First-principles data

trirutile-type NiSb₂O₆
functional: HSE06 hybrid DFT
remark: with a line 99% as strong at 481 cm⁻¹
frequency of the strongest infrared line in HSE06: 669 cm⁻¹

CaMn₂F₆ (No. 136)
functional: HSE06 hybrid DFT
remark: with a line 94% as strong at 345 cm⁻¹
frequency of the strongest infrared line in HSE06: 281 cm⁻¹

Li2BiCo3O8 (R-3m)
functional: HSE06 hybrid DFT
remark: with a line 87% as strong at 479 cm⁻¹
frequency of the strongest infrared line in HSE06: 638 cm⁻¹

Cu₂ZnSiTe₂S₂ (No. 5)
functional: HSE06 hybrid DFT
remark: with a line 92% as strong at 429 cm⁻¹
frequency of the strongest infrared line in HSE06: 481 cm⁻¹

Ba₄AlNbO₈ (No. 65)
functional: HSE06 hybrid DFT
remark: with a line 91% as strong at 228 cm⁻¹
frequency of the strongest infrared line in HSE06: 426 cm⁻¹

MnGeO₄ (No. 109)
functional: HSE06 hybrid DFT
remark: with a line 85% as strong at 357 cm⁻¹
frequency of the strongest infrared line in HSE06: 548 cm⁻¹